* TiGeO₄ [Cmmm, No. 65], +0.8% (001) biaxial strain: B3LYP calculated lowest direct band-gap energy E_dir 3.090 eV